Simulation summary

compound & symmetry & case & theory & remark & result \\
\hline
TaMo5Mn2Ru4 & I4mm & - & HISS & - & theoretical E$_{gap}$ 0.0 eV \\
Ti$_{6}$GaN & R-3 & (11-20) surface plane, film 11.5 angstroms in thickness & mBEEF & - & work function 3.7 eV \\
In$_{5}$As$_{2}$Sb$_{3}$ & C2/m & (110) surface plane, film 7.8 angstroms in thickness & TM & doubtful & work function 4.3 eV \\
Cd3SnS4 & P4/mmm & Se substituting for S (next to 5 Cd and 1 Sn), 1 in 16 & optB88-vdW & - & electronic DOS in a window of about ±0.4 eV centered on the Fermi energy 0.129 states/eV per atom \\
MgHfSn$_{2}$ & R-3m & (10-10) surface plane, film 4.8 angstroms in thickness & DFT-r2SCAN & - & work function 4.2 eV \\
CsNaPH & P3m1 & - & r2SCAN+D3(BJ) & - & average volume per atom 27 Å^3/atom \\
Ta$_{8}$Cr & I4/mmm & (110) surface plane, film 13.8 angstroms in thickness & DFT-r2SCAN & - & mean nearest-neighbor separation 2.740 angstrom; film thickness (nucleus to nucleus) 11.44 angstrom; smallest interatomic separation 2.611 angstrom \\
Fr$_{2}$TlAlF$_{6}$ & Fm-3m & - & PET-MAD-S 1.6 (machine-learned potential) & - & average volume per atom 19 Å^3/atom \\
Ag$_{2}$V$_{3}$S$_{6}$Te & P-62m & (10-10) surface plane, film 14.1 angstroms in thickness & DFT-PBEsol & - & electronic DOS in a window of about ±0.2 eV centered on the Fermi energy 0.334 states/eV per atom \\
rubidium hexachlorotellurate(IV) & I4/m & (101) surface plane, film 11.8 angstroms in thickness & DFT-HSE06 & - & CBM depth below vacuum 3.1 eV \\
Nb & P63/mmc & - & DFT-PBEsol & - & electronic DOS in a window of about ±0.4 eV centered on the Fermi energy 0.843 states/eV per atom \\
La$_{8}$Al$_{2}$Ge & C2/m & - & HISS & - & electronic DOS in a window of about ±0.4 eV centered on the Fermi energy 0.750 states/eV per atom \\
Hf$_{6}$TiN$_{7}$ & R-3m & substitutional zirconium impurity at the hafnium site (site 1 of 3), doped with 16.7% zirconium & vdW-DF-cx & - & electronic DOS in a window of about ±0.4 eV centered on the Fermi energy 0.322 states/eV per atom \\
PdPt$_{4}$Te & Cm & - & DFT-PBEsol & doubtful: the average over energy may be far from the value at the Fermi level itself, and can even change the other way & electronic DOS in a window of about ±0.4 eV centered on the Fermi energy 0.742 states/eV per atom \\
GaSBr & Pmn2$_{1}$ & 2D sheet, 1 layer thick & TASK & - & CBM depth below vacuum 3.4 eV \\
HfNbAg & P4/nmm & (100) surface plane, film 8.5 angstroms in thickness & DFT-r2SCAN & - & electronic DOS in a window of about ±0.2 eV centered on the Fermi energy 0.787 states/eV per atom \\